zincblende silicon carbide, boron-on-carbon substitution, net magnetization 1 μB (q = 0), 0 μB (q = -1) by DD-r2SCAN (remark: such values missed their lab check) => relaxation energy (charge 0, from the geometry of charge -1) 0.36 eV, Huang Rhys factor (charge 0, from the geometry of charge -1) 5.0, effective phonon energy (charge 0, along the 0/-1 configuration coordinate) 64 meV, relaxation energy (charge -1, from the geometry of charge 0) 0.45 eV, Huang Rhys factor (charge -1, from the geometry of charge 0) 5.6, effective phonon energy (charge -1, along the 0/-1 configuration coordinate) 75 meV
silicon (Si), bismuth–platinum complex (Bi(Si)–Pt(Si)), net magnetization 1 μB (q = 0), 0 μB (q = -1), metastable geometry for q = -1 by HISS (remark: the spin is unsure; such values missed their lab check) => relaxation energy (charge 0, from the geometry of charge -1) 0.09 eV, Huang Rhys factor (charge 0, from the geometry of charge -1) 4.2, effective phonon energy (charge 0, along the 0/-1 configuration coordinate) 22 meV, relaxation energy (charge -1, from the geometry of charge 0) 0.08 eV, Huang Rhys factor (charge -1, from the geometry of charge 0) 4.0, effective phonon energy (charge -1, along the 0/-1 configuration coordinate) 21 meV
gallium nitride (GaN), zinc–vacancy complex (Zn(Ga)–V(Ga)), net magnetization 3 μB (q = -1), 2 μB (q = -2) by HISS (remark: the spin is unsure; the pair isn't bound at some charges; such values missed their lab check) => relaxation energy (charge -1, from the geometry of charge -2) 0.68 eV, Huang Rhys factor (charge -1, from the geometry of charge -2) 16, effective phonon energy (charge -1, along the -1/-2 configuration coordinate) 37 meV, relaxation energy (charge -2, from the geometry of charge -1) 0.72 eV, Huang Rhys factor (charge -2, from the geometry of charge -1) 16, effective phonon energy (charge -2, along the -1/-2 configuration coordinate) 39 meV
zinc oxide (ZnO), rhenium-on-zinc substitution, net magnetization 2 μB (q = +3), 3 μB (q = +2) by HSE06 (remark: from an extrapolated curve; such values missed their lab check) => relaxation energy (charge +2, from the geometry of charge +3) 1.20 eV, Huang Rhys factor (charge +2, from the geometry of charge +3) 41
hexagonal lanthanum oxide, bismuth-on-lanthanum substitution, net magnetization 1 μB (q = +1), 0 μB (q = 0) by r2SCAN (remark: one charge is never the lowest (negative U); from an extrapolated curve; such values missed their lab check) => relaxation energy (charge +1, from the geometry of charge 0) 0.63 eV, Huang Rhys factor (charge +1, from the geometry of charge 0) 15
rutile tin dioxide, sulfur-on-oxygen substitution, net magnetization 1 μB (q = +1), 0 μB (q = 0) by HISS (remark: one charge is never the lowest (negative U); such values missed their lab check) => relaxation energy (charge +1, from the geometry of charge 0) 0.94 eV, Huang Rhys factor (charge +1, from the geometry of charge 0) 28, effective phonon energy (charge +1, along the +1/0 configuration coordinate) 27 meV, relaxation energy (charge 0, from the geometry of charge +1) 0.94 eV, Huang Rhys factor (charge 0, from the geometry of charge +1) 29, effective phonon energy (charge 0, along the +1/0 configuration coordinate) 25 meV
corundum (alumina), bismuth-on-aluminum substitution, net magnetization 1 μB (q = +1), 0 μB (q = 0) by HSE06 (remark: such values missed their lab check) => relaxation energy (charge +1, from the geometry of charge 0) 1.13 eV, Huang Rhys factor (charge +1, from the geometry of charge 0) 24, effective phonon energy (charge +1, along the +1/0 configuration coordinate) 37 meV, relaxation energy (charge 0, from the geometry of charge +1) 1.24 eV, Huang Rhys factor (charge 0, from the geometry of charge +1) 26, effective phonon energy (charge 0, along the +1/0 configuration coordinate) 38 meV
BN (F-43m), Cu on B's site, net spin 2 μB at charge 0 and 1 μB at charge -1, in a metastable form at charge 0 by HSE06 (remark: such values missed their lab check) => relaxation energy (charge 0, from the geometry of charge -1) 0.38 eV, Huang Rhys factor (charge 0, from the geometry of charge -1) 4.8, effective phonon energy (charge 0, along the 0/-1 configuration coordinate) 59 meV, relaxation energy (charge -1, from the geometry of charge 0) 0.41 eV, Huang Rhys factor (charge -1, from the geometry of charge 0) 5.2, effective phonon energy (charge -1, along the 0/-1 configuration coordinate) 61 meV
rutile germanium dioxide (P4_2/mnm), germanium monovacancy, net magnetization 1 μB (q = -3), 0 μB (q = -4) by HISS (remark: such values missed their lab check) => relaxation energy (charge -3, from the geometry of charge -4) 1.57 eV, Huang Rhys factor (charge -3, from the geometry of charge -4) 33, effective phonon energy (charge -3, along the -3/-4 configuration coordinate) 42 meV, relaxation energy (charge -4, from the geometry of charge -3) 1.70 eV, Huang Rhys factor (charge -4, from the geometry of charge -3) 33, effective phonon energy (charge -4, along the -3/-4 configuration coordinate) 47 meV
indium phosphide (InP), indium interstitial, net magnetization 0 μB (q = +3), 1 μB (q = +2) by HSE06 (remark: such values missed their lab check) => relaxation energy (charge +3, from the geometry of charge +2) 0.19 eV, Huang Rhys factor (charge +3, from the geometry of charge +2) 7.0, effective phonon energy (charge +3, along the +3/+2 configuration coordinate) 26 meV, relaxation energy (charge +2, from the geometry of charge +3) 0.18 eV, Huang Rhys factor (charge +2, from the geometry of charge +3) 6.4, effective phonon energy (charge +2, along the +3/+2 configuration coordinate) 26 meV
wurtzite AlN (P63mc), Ca on Al's site next to a vacancy of Al, net spin 2 μB at charge -2 and 1 μB at charge -3, in a metastable form at charge -2 by r2SCAN (remark: the pair isn't bound at some charges; such values missed their lab check) => relaxation energy (charge -2, from the geometry of charge -3) 0.46 eV, Huang Rhys factor (charge -2, from the geometry of charge -3) 7.3, effective phonon energy (charge -2, along the -2/-3 configuration coordinate) 48 meV, relaxation energy (charge -3, from the geometry of charge -2) 0.61 eV, Huang Rhys factor (charge -3, from the geometry of charge -2) 9.2, effective phonon energy (charge -3, along the -2/-3 configuration coordinate) 56 meV
C (Fd-3m), W on C's site, net spin 1 μB at charge +1 and 2 μB at charge 0 by r2SCAN (remark: such values missed their lab check) => relaxation energy (charge +1, from the geometry of charge 0) 0.07 eV, Huang Rhys factor (charge +1, from the geometry of charge 0) 0.94, effective phonon energy (charge +1, along the +1/0 configuration coordinate) 69 meV, relaxation energy (charge 0, from the geometry of charge +1) 0.08 eV, Huang Rhys factor (charge 0, from the geometry of charge +1) 1.0, effective phonon energy (charge 0, along the +1/0 configuration coordinate) 78 meV
monoclinic hafnium oxide, tungsten–vacancy complex (W(Hf)–V(O)), at the O site with 3 Hf neighbors (average distance 2.08 Å), spin moment 2 μB in the -2 charge state and 1 μB in the -3 charge state by HSE06 (remark: the spin is unsure; such values missed their lab check) => relaxation energy (charge -2, from the geometry of charge -3) 0.78 eV, Huang Rhys factor (charge -2, from the geometry of charge -3) 22, effective phonon energy (charge -2, along the -2/-3 configuration coordinate) 27 meV, relaxation energy (charge -3, from the geometry of charge -2) 0.77 eV, Huang Rhys factor (charge -3, from the geometry of charge -2) 21, effective phonon energy (charge -3, along the -2/-3 configuration coordinate) 28 meV
ZnTe (F-43m), Sn on Zn's site, net spin 0 μB at charge +2 and 1 μB at charge +1 by HSE06 (remark: such values missed their lab check) => relaxation energy (charge +2, from the geometry of charge +1) 0.31 eV, Huang Rhys factor (charge +2, from the geometry of charge +1) 19, effective phonon energy (charge +2, along the +2/+1 configuration coordinate) 15 meV, relaxation energy (charge +1, from the geometry of charge +2) 0.34 eV, Huang Rhys factor (charge +1, from the geometry of charge +2) 22, effective phonon energy (charge +1, along the +2/+1 configuration coordinate) 15 meV
monoclinic zirconia (P2_1/c), zirconium interstitial, net magnetization 1 μB (q = +3), 0 μB (q = +2) by r2SCAN (remark: such values missed their lab check) => relaxation energy (charge +3, from the geometry of charge +2) 0.74 eV, Huang Rhys factor (charge +3, from the geometry of charge +2) 19, effective phonon energy (charge +3, along the +3/+2 configuration coordinate) 30 meV, relaxation energy (charge +2, from the geometry of charge +3) 0.65 eV, Huang Rhys factor (charge +2, from the geometry of charge +3) 17, effective phonon energy (charge +2, along the +3/+2 configuration coordinate) 28 meV
α-quartz SiO2 (P3221), Mg on Si's site next to a vacancy of O, net spin 0 μB at charge +2 and 1 μB at charge +1, in a metastable form at charge +1 by DD-r2SCAN (remark: it has rearranged away from the named sites; a lower electronic state was found; an unsure charge correction; such values missed their lab check) => relaxation energy (charge +2, from the geometry of charge +1) 4.72 eV, relaxation energy (charge +1, from the geometry of charge +2) 5.46 eV
cubic yttrium oxide (Ia-3), iron-on-yttrium substitution, at the Y site with 6 O neighbors (average distance 2.28 Å), spin moment 3 μB in the +2 charge state and 4 μB in the +1 charge state by DD-r2SCAN (remark: such values missed their lab check) => relaxation energy (charge +2, from the geometry of charge +1) 0.98 eV, Huang Rhys factor (charge +2, from the geometry of charge +1) 22, effective phonon energy (charge +2, along the +2/+1 configuration coordinate) 38 meV, relaxation energy (charge +1, from the geometry of charge +2) 1.22 eV, Huang Rhys factor (charge +1, from the geometry of charge +2) 30, effective phonon energy (charge +1, along the +2/+1 configuration coordinate) 36 meV
beta-Ga2O3 (C2/m), C on O's site next to a vacancy of O, on the O site with 3 Ga neighbours at a mean 1.91 Å and the O site with 4 Ga neighbours at a mean 2.01 Å, net spin 1 μB at charge +1 and 0 μB at charge 0, in a metastable form at charge 0 by HSE06 (remark: one charge is never the lowest (negative U); such values missed their lab check) => relaxation energy (charge +1, from the geometry of charge 0) 1.52 eV, Huang Rhys factor (charge +1, from the geometry of charge 0) 49, effective phonon energy (charge +1, along the +1/0 configuration coordinate) 27 meV, relaxation energy (charge 0, from the geometry of charge +1) 1.08 eV, Huang Rhys factor (charge 0, from the geometry of charge +1) 36, effective phonon energy (charge 0, along the +1/0 configuration coordinate) 24 meV
diamond-cubic Ge (Fd-3m), interstitial C by HSE06 (remark: an unsure finite-size correction; a lower state may be missing; a charge may not be stable; unreliable, as a larger cell changes the relaxation energy greatly; this method missed its lab check on levels) => relaxation energy (electron capture at charge +1) 0.19 eV
zincblende zinc sulfide (F-43m), germanium-on-zinc substitution, net magnetization 0 μB (q = +2), 1 μB (q = +1) by r2SCAN (remark: such values missed their lab check) => relaxation energy (charge +2, from the geometry of charge +1) 0.74 eV, Huang Rhys factor (charge +2, from the geometry of charge +1) 21, effective phonon energy (charge +2, along the +2/+1 configuration coordinate) 34 meV, relaxation energy (charge +1, from the geometry of charge +2) 0.78 eV, Huang Rhys factor (charge +1, from the geometry of charge +2) 25, effective phonon energy (charge +1, along the +2/+1 configuration coordinate) 31 meV
HfZrO4 (Pc), vacancy of Hf, net spin 0 μB at charge -2 and 1 μB at charge -3, in a metastable form at charge -3 by HSE06 (remark: a lower electronic state was found; one charge is never the lowest (negative U); from an extrapolated curve; such values missed their lab check) => relaxation energy (charge -3, from the geometry of charge -2) 4.43 eV
cubic scandium oxide, hydrogen interstitial defect, net magnetization 0 μB (q = +1), 1 μB (q = 0) by DD-r2SCAN (remark: one charge is never the lowest (negative U); from an extrapolated curve; such values missed their lab check) => relaxation energy (charge 0, from the geometry of charge +1) 3.92 eV
gallium arsenide (GaAs), palladium-on-gallium substitution, net magnetization 2 μB (q = -1), 1 μB (q = -2) by DD-r2SCAN (remark: the spin is unsure; such values missed their lab check) => relaxation energy (charge -1, from the geometry of charge -2) 0.15 eV, Huang Rhys factor (charge -1, from the geometry of charge -2) 12, effective phonon energy (charge -1, along the -1/-2 configuration coordinate) 12 meV, relaxation energy (charge -2, from the geometry of charge -1) 0.14 eV, Huang Rhys factor (charge -2, from the geometry of charge -1) 11, effective phonon energy (charge -2, along the -1/-2 configuration coordinate) 11 meV
zircon (ZrSiO4), yttrium-on-zirconium substitution, net magnetization 1 μB (q = 0), 0 μB (q = -1) by HSE06 (remark: depends on the cell's size; such values missed their lab check) => relaxation energy (charge 0, from the geometry of charge -1) 0.48 eV, Huang Rhys factor (charge 0, from the geometry of charge -1) 9.3, effective phonon energy (charge 0, along the 0/-1 configuration coordinate) 30 meV, relaxation energy (charge -1, from the geometry of charge 0) 1.65 eV, Huang Rhys factor (charge -1, from the geometry of charge 0) 39, effective phonon energy (charge -1, along the 0/-1 configuration coordinate) 38 meV